Simulation summary

Formula  Symmetry  Functional  Highest magnetic moment on any atom [Bohr magnetons]  Saturation magnetic polarisation J_s [T]  Energy of the lowest non-ferromagnetic order relative to the ferromagnetic state [meV per magnetic atom]
monoclinic Na2ZnCoO4  Pc  DFT (r2SCAN)  2.96  0.00  -23